* 2×1-reconstructed silicon (001) surface passivated with hydrogen, reaction GaCH3(g) + H* → GaH(CH3)* (insertion in a surface bond) at a surface Si atom, slab area 2.36 nm² per cell: transition-state theory on RPBE//r²SCAN+rVV10 (remark: not checked against measurements) log10 of the rate of crossing the barrier in s⁻¹ (from the gas at 1 Torr, per free site, 400 °C) -4.1, log10 of the rate of crossing the barrier in s⁻¹ (from the gas at 1 Torr, per free site, 600 °C) -2.6, log10 of the rate of crossing the barrier in s⁻¹ (from the gas at 1 Torr, per free site, 800 °C) -1.6, log10 of the rate of crossing the barrier in s⁻¹ (from the gas at 1 Torr, per free site, 1000 °C) -0.9
* clean m-HfO2(-111), surface Hf atom (bonded to 6 O, and to Cl of the adsorbate; 1.4 Å below the adsorbate-free surface's top heavy atom; one of 3 alike) beside intact adsorbed TiCl4, at a coverage of 0.76/nm²: r²SCAN ΔSCF on r²SCAN+rVV10 geometries (remark: its lab check passed, but had no case like this; less sure for a transition metal in a compound) core-level Hf 4f7/2 binding-energy shift (relative to the substrate's own line) 0.14 eV, initial-state part of the Hf 4f7/2 shift (relative to the substrate's own line) 0.12 eV, final-state (screening) part of the Hf 4f7/2 shift (relative to the substrate's own line) 0.02 eV
* amorphous HfO2 on amorphous In3GaZn2O8, Hf atom (bonded to 6 O at 2.04 to 2.24 Å and 1 Hf at 3.73 Å; 2.1 Å from the defect's centre; 6.0 Å into the amorphous HfO2 from the interface) at an O vacancy (charge 0; 4.4 Å into the amorphous HfO2 from the interface) in a stack: HSE06 ΔSCF (remark: atoms' shifts narrowly missed their lab check; one small model of the interface; the frozen core made Hf's shifts 21% too large in test molecules) core-level Hf 4f binding-energy shift (relative to the mean line inside the amorphous HfO2 without the defect) -0.70 eV
* monoclinic Al3YN4 in Cm, no. 8, Cr substitutional on Y, ordered phase of the alloy: r²SCAN local moment on the Cr atom (charge +1, in its PAW sphere) 1.81 μB, local moment on the Cr atom (charge 0, in its PAW sphere) 2.48 μB, local moment on the Cr atom (charge -1, in its PAW sphere) 2.97 μB
* reaction Ge(SiH3)2(OH)-H + F⁻ (Ge-H cleavage, aqueous, SiGe cluster model), microsolvated by 3 extra waters, 1 mol/L etchant, associative route: LC-ωPBE-D3(BJ)/SMD//B3LYP-D4 (remark: this method missed its lab check; no saddle was found, so a constrained structure stands in for it) Gibbs energy of the first transition state relative to the separated reactants (Ge-F forms, 25 °C) 66.0 kJ/mol
* interstitial C at the coincidence interface of Si-terminated NiSi2(111) with Ti-terminated TiN(111), one solute atom per 0.88 nm², matched at 7:12 surface cells, rotated by 10.9°, TiN strained by -2.8% and -2.8%: RPBE (remark: the same calculation in r2SCAN missed its lab check; an idealized interface, with no sites tried inside the TiN; the conductor would break within itself first) Rice-Wang change in the work of separation per solute atom (negative if embrittling) (solute on the TiN fracture surface) -0.97 eV
* CN adsorbed on Ru(0001): optB88-vdW//rev-vdW-DF2 (remark: the same calculation in rev-vdW-DF2 missed its lab check) formation energy (against CH4(g), NH3(g) and H2(g)) 1.68 eV
* cubic diamond (C), substitutional K, +1 charge state with 2 unpaired e⁻, excluding scattering by free carriers: PBEsol (partly with r²SCAN force constants) + T-matrix and Boltzmann transport (remark: the same calculation in r2SCAN missed its lab check on dopants that give free carriers; leaves out scattering by the defect's spin or reorientation; rough, as it's largely extrapolated to long waves; from a small supercell, whose images affect the defect strongly; rough, as it relaxed to another structure than r2SCAN's; that move may be an artifact of one k-point; rough, as its distortion may be an artifact of one k-point) lattice thermal conductivity at 300 K (1e21 defects/cm³) 159 W/(m K)
* α-PbO2-type TiO2 with 3 Zr for Ti in 8 formula units, one quasi-random cell, stress-free: HSE06 on r²SCAN+rVV10 geometries (remark: the same calculation in r2SCAN+rVV10 missed its lab check; these methods wrongly put other TiO2 phases below rutile; the α-PbO2-type cell's phonons weren't tested) energy relative to the rutile phase -26.8 meV per formula unit
* α-cristobalite SiO2(101) with 4.9 single silanols per nm², etch step (*O)SiF3 + CF4(g) → *OCF3 + SiF4(g) (CF4 breaking the last Si-O back bond; once the site has reacted with 2 HF), 1.63 nm² cell: rev-vdW-DF2//r²SCAN+rVV10 (remark: not checked against measurements) adsorption energy before reaction (negative if bound) -0.15 eV, reaction energy (from the separated reactants to the separated products) -0.10 eV, reaction energy (from the separated reactants to the adsorbed products, before desorption) -0.13 eV, desorption energy of the gaseous product 0.03 eV
* gas-phase reaction ScCl3(PH3) → ScCl3 + PH3: ωB97M(2)//PBE0-D3(BJ) (remark: not checked against measurements) bond dissociation enthalpy at 298 K 91.4 kJ/mol
* cubic AlMo3 in Pm-3n, no. 223, Co substitutional on Mo: RPBE (remark: it's magnetic in only some functionals) local magnetic moment of the Co defect atom along the cell's 0.00 μB
* (001)-oriented SrRuO3/P4mm-BaTiO3/SrRuO3 heterostructure with RuO2-terminated electrodes under short-circuit boundary conditions, 17 cation planes thick, ending in BaO, cubic perovskite SrRuO3 strained to fit the film, abrupt single-domain model, with La in place of all the outermost cations at its top interface, polarized away from the top interface, planes counted from the interface that the polarization points away from: r²SCAN+rVV10 (remark: not checked against measurements) mean cation Bader charge in cation plane 1 2.16 e, mean cation Bader charge in cation plane 2 2.30 e, mean cation Bader charge in cation plane 3 1.56 e, mean cation Bader charge in cation plane 4 2.29 e, mean cation Bader charge in cation plane 5 1.56 e, mean cation Bader charge in cation plane 6 2.29 e
* Cu on S's site in free-standing monolayer 2H-MoS2: HSE most stable charge with Fermi level in mid gap 0.00 e, highest stable charge 1 e, lowest stable charge -1 e
* the gas-phase dissociative electron attachment e⁻ + SeO2Br → SeO2⁻ + Br: B2GP-PLYP-D3(BJ)//ωB97X-D3(BJ) (remark: not checked against measurements) thermochemical threshold energy at 0 K -1.77 eV
* CH3CH2I adsorbed on the Cu(111) surface: detailed balance with unit sticking on rev-vdW-DF2 (remark: this method missed its lab check on binding energies) log10 of the desorption rate constant in s⁻¹ (200 °C) 9.4, log10 of the desorption rate constant in s⁻¹ (300 °C) 10.5, log10 of the desorption rate constant in s⁻¹ (400 °C) 11.2
* second transition state in the aqueous cleavage of the Si-C bond of Si(OH)3-CH2SiH3 (a cluster model of SiC or SiCO) by two HF, 3 further explicit waters, etchant at 1 mol/L, its parts already together, associative path; at this point: Si-C breaks and H transfer: B3LYP-D4/C-PCM Si-C distance (bond to the leaving group) 2.130 Å, magnitude of the imaginary frequency 1190 cm-1
* Al2O3 in R-3c, corundum-type structure, in tension along [2-1-13], other stresses relaxed: r²SCAN (remark: this method missed its lab check) ideal tensile strength (first peak of the true stress) 26.9 GPa, ratio of the ideal strength to the Young's modulus 0.062
* hexagonal BN, vacant N site, at the measured lattice, charge -1, atom: B with 2 N at 1.57 Å and 2 B at 2.03 to 2.06 Å, 1.1 Å from the defect: r²SCAN (remark: the vacancy's electrons may be shared out unevenly) Bader charge of B (ground state) 1.17 e, change in the Bader charge of B (from the perfect crystal) -1.05 e
* SnO2 (P42/mnm) doped on the O site at an atomic ratio H/(H+O) of 3.12% (1.7×10²¹ cm⁻³), periodically doped with neutral impurities, r2SCAN cell parameters from before doping, excluding SOC: TASK on r²SCAN geometries (remark: the same calculation in HSE06 missed its lab check) optical effective mass along c (undoped host with as many electrons in rigid bands) 0.406 m_e, optical effective mass perpendicular to c (undoped host with as many electrons in rigid bands) 0.490 m_e
* surface reaction CH3CH2C(O)CHCHCCH* + O* ⟶ CH3CHC(O)CHCHCCH* + OH* on the Mo(110) slab: harmonic transition-state theory on optB88-vdW//rev-vdW-DF2 (remark: the same calculation in rev-vdW-DF2 missed its lab check on barriers; the barrier may be too low, as DFT didn't follow the whole path) log10 of the forward rate constant in s⁻¹ (200 °C, per site at unit coverages) -3.2, log10 of the forward rate constant in s⁻¹ (300 °C, per site at unit coverages) -0.4, log10 of the forward rate constant in s⁻¹ (400 °C, per site at unit coverages) 1.6, log10 of the backward rate constant in s⁻¹ (300 °C, per site at unit coverages) 6.6
* second intermediate in the aqueous cleavage of the Ge-Si bond of Ge(SiH3)2(OH)-SiH3 (a cluster model of SiGe) by F⁻, 3 further explicit waters, etchant at 1 mol/L, associative path; at this point: with the bond broken and a new group on the center: B3LYP-D4/C-PCM Ge-Si distance (bond to the leaving group) 3.538 Å, Ge-F distance (new bond) 1.858 Å, angle between the new bond and the bond to the leaving group 158 degrees
* B19 MoIr in Pmma: PBEsol + Boltzmann transport (remark: the same calculation in r2SCAN missed its lab check) phonon-limited resistivity at 673 K (along a) 22.4 μΩ cm, phonon-limited resistivity at 673 K (along b) 23.4 μΩ cm, phonon-limited resistivity at 673 K (along c) 24.6 μΩ cm, phonon-limited resistivity at 673 K (averaged over directions) 23.4 μΩ cm
* hexagonal ZnO (P63mc) with Lu substituting for 2.78% of the Zn atoms (1.2×10²¹ cm⁻³), periodically doped with neutral impurities, r2SCAN cell parameters from before doping, excluding SOC: HSE06 on r²SCAN geometries (remark: not checked against measurements) dopant scattering potential for electrons (rms matrix element times cell volume, between states 0.60 Å⁻¹ apart and 1.05 eV from the band edge) 28 eV Å³
* amorphous In2O3 (a-In2O3), O atom (bonded to 3 In; 2.81 Å from the defect) at interstitial H (charge -1; as H on metal; nearest metals In at 1.8 Å, In at 1.9 Å, In at 3.2 Å, In at 3.3 Å and In at 3.4 Å): HSE06 on r²SCAN geometries (remark: such values missed their lab check; a learned potential made the glass; usually not the lowest form at this charge; includes a lasting rearrangement of the glass) quadrupole coupling C_Q of ¹⁷O 4.78 MHz
* amorphous In-Ga-Zn-O (In:Ga:Zn = 2:1:2), Zn atom (bonded to 4 O at 1.93 to 2.05 Å), sample 1, generated by quenching, no defect introduced: r²SCAN (remark: such values missed their lab check; a learned potential made the glass) quadrupole coupling C_Q of ⁶⁷Zn -21.1 MHz, field-gradient asymmetry η 0.43
* elementary step CH2N* → CH2* + N* at the Al/Co-terminated (110) surface of CoAl: optB88-vdW//rev-vdW-DF2 (remark: not checked against measurements) reaction energy (each species adsorbed separately) 0.41 eV
* the reaction (CH3)3CNH2* + O* → CH3C(CH2)(CH3)NH2* + OH* on W(110): RPBE//rev-vdW-DF2 (remark: not checked against measurements) reaction energy (each species adsorbed separately) 0.91 eV
* fluorine-passivated β-Ga2O3(010) with 11.6 fluorine atoms per nm², ligand transfer F* + Zn(C2H5)2 → C2H5* + ZnF(C2H5), which hands C2H5 to a top Ga atom (originally bonded to 3 F and 2 O), 1.37 nm^2 surface supercell: HSE06-D3(BJ)//r²SCAN+rVV10 (remark: not checked against measurements; the surface is metastable, as it has a lower form) reaction energy (from the separated reactants to the adsorbed products, before desorption) -1.95 eV, reaction energy (from the separated reactants to the separated products, in the surface's lowest form found) -0.53 eV
* the aqueous cleavage of the Si-Si bond of Si(SiH3)2(OH)-SiH3 (a cluster model of silicon) by acid hydrolysis with H3O⁺, 3 further explicit waters, etchant at 1 mol/L, direct path with no adduct: PBE0-D3(BJ)/SMD//B3LYP-D4 (remark: this method missed its lab check; probably too high, as the hydronium must stay beside the bond) Gibbs energy barrier at 25 °C (largest rise from the reactants or any minimum reached first) 159.8 kJ/mol, log10 of the Eyring rate per bond in s⁻¹ (25 °C, 1 mol/L of etchant) -15.2
* amorphous InGaZnO4 of low density (5.24 g/cm³), In atom (neighbours O at 2.05, 2.09, 2.13, 2.16 and 2.27 Å; nearest metal Ga at 2.88 Å; 3.35 Å from the defect) at an O vacancy holding two H (charge +1; as two H on metals; the missing O was bonded to 2 Ga and 2 Zn; nearest metals Ga at 1.8 Å, Zn at 2.1 Å, Ga at 2.7 Å, Zn at 3.0 Å and Zn at 3.6 Å): r²SCAN (remark: a learned potential made the glass; the structure isn't a minimum in HSE06; this form is never the stable one in HSE06) net s spin on the atom (in its PAW sphere) -0.001 electrons, net p spin on the atom (in its PAW sphere) -0.002 electrons, net d spin on the atom (in its PAW sphere) 0.000 electrons
* Si3Ge (P-4m2) with As on 2.08% of the Ge sites (2.5×10²⁰ cm⁻³), ordered alloy, periodic array of neutral dopants, at the undoped r2SCAN lattice, no spin-orbit coupling: LAK on r²SCAN geometries (remark: the same calculation in HSE06 missed its lab check) optical effective mass along c (undoped host with as many electrons in rigid bands) 0.359 m_e, optical effective mass perpendicular to c (undoped host with as many electrons in rigid bands) 0.515 m_e